{"formula": "ZrNi2B2", "sg": "I4/mmm", "case": "(103) surface plane, no spin", "xc": "r²SCAN", "surface energy per unit area [J/m²]": 2.50}
{"formula": "LaNiB3O7", "sg": "Cmme", "xc": "r2SCAN+U", "bulk elastic modulus [GPa]": 208}
{"formula": "Au2Bi3", "sg": "P63/mmc", "xc": "r²SCAN", "bulk elastic modulus [GPa]": 76}
{"formula": "Lu2Te4O11", "sg": "C2/c", "xc": "HSE", "assured HSE06 electron DOS effective mass [m_e]": 6.00, "minimum vertical separation between the two lowest conduction bands near the CBM (HSE06, up to 5 eV) [eV]": 0.02}
{"formula": "Mn4Ir7Ge6", "sg": "Im-3m", "case": "(211) surface plane", "xc": "r²SCAN", "surface energy per unit area [J/m²]": 1.62}
{"formula": "FeB-type LaSi", "sg": "Pnma", "case": "(110) surface plane", "xc": "r²SCAN", "surface energy per unit area [J/m²]": 0.93}
{"formula": "Ti5Sn3", "sg": "P63/mcm", "xc": "DFT-LDA", "total magnetic moment per atom [μB/atom]": 0.00}
{"formula": "Ruddlesden-Popper Ca2MnO4", "sg": "I41/acd", "xc": "r2SCAN+U", "cell volume per atom [Å³ per atom]": 11.5}
{"formula": "SrCo4O8", "sg": "R-3m", "xc": "HSE", "cell volume per atom [Å³ per atom]": 12.2}
{"formula": "Ni2SbAsO6", "sg": "P-1", "xc": "r2SCAN+U+rVV10", "calculated bandgap energy [eV]": 2.45}
{"formula": "Na2InAlS4", "sg": "I-4", "xc": "r2SCAN+rVV10", "calculated density [g/cm^3]": 2.75, "E_hull (compound itself excluded from the hull) [meV/atom]": 37, "cohesion energy [eV per atom]": 3.85}
{"formula": "Ta3SiC", "sg": "Cmcm", "xc": "r²SCAN", "cell volume per atom [Å³ per atom]": 14.2}
{"formula": "Y2IrO6", "sg": "P21/c", "xc": "r²SCAN", "calculated density [g/cm^3]": 6.60, "E_hull (compound itself excluded from the hull) [meV/atom]": 38, "cohesion energy [eV per atom]": 6.07}
{"formula": "BiAlO3", "sg": "Pcca", "case": "neutral O-site vacancy, O-rich", "xc": "r²SCAN", "ΔEf [eV]": 4.74}
{"formula": "Ta5Ge3", "sg": "I4/mcm", "case": "(101) surface plane", "xc": "r2SCAN+rVV10", "WF [eV]": 3.89}
{"formula": "CuPdS2", "sg": "P42/mmc", "xc": "r²SCAN", "ΔHf [eV per atom]": -0.35}